When the reaction CoH(PF3)2* → Co(PF3)2* + H* on Co/Si-terminated CoSi(100) is calculated with harmonic transition-state theory on r2SCAN+rVV10//rev-vdW-DF2 (remark: the same calculation in rev-vdW-DF2 missed its lab check on barriers; the slab's lower magnetic state isn't used), the log10 of the forward rate constant in s⁻¹ (200 °C) is 8.4, the log10 of the forward rate constant in s⁻¹ (300 °C) is 9.3 and the log10 of the forward rate constant in s⁻¹ (400 °C) is 10.0.
We ran PW6B95-D3(BJ)//ωB97X-D3(BJ) on an intermediate in the gas-phase ligand metathesis IrF6 + SiH(CH3)3 → IrHF5 + SiF(CH3)3 (quartet, whose only reacting bonds are the old Ir-F and the new Si-F) (remark: not checked against measurements; strong spin-orbit coupling is left out) and found that its enthalpy at 298 K relative to the separated reactants is -88.7 kJ/mol.
We ran rev-vdW-DF2 on solid Ga(CH2tBu)(acac)(Me) (CH2tBu has SMILES CC(C)(C)[CH2-]) (hypothetical P21/c molecular crystal with 4 formula units in the primitive cell, packing taken from the In analog) and found that its mean Ga-O bond length is 1.995 Å, its mean Ga-C bond length is 1.974 Å, its shortest intermolecular C-H contact is 2.63 Å, its shortest intermolecular H-H contact is 2.27 Å, its shortest intermolecular O-H contact is 2.61 Å and its shortest intermolecular Ga-O contact is 3.29 Å.
When Au on Si's site in diamond cubic Si (Fd-3m) (charge -1, no free-carrier scattering, 1e20 defects/cm³) is calculated with r2SCAN + T-matrix and Boltzmann transport (remark: this method missed its lab check on dopants that give free carriers; rough, as its electronic state depends on the k-points; sensitive to a small gap between the defect's levels), the mean phonon-defect scattering rate from the mass change alone (1 THz) is 1.3 ns⁻¹, the mean phonon-defect scattering rate from the mass change alone (1.5 THz) is 12 ns⁻¹, the mean phonon-defect scattering rate from the mass change alone (2 THz) is 140 ns⁻¹, the mean phonon-defect scattering rate from the mass change alone (3 THz) is 150 ns⁻¹, the mean phonon-defect scattering rate from the mass change alone (4 THz) is 76 ns⁻¹ and the mean phonon-defect scattering rate from the mass change alone (6 THz) is 74 ns⁻¹.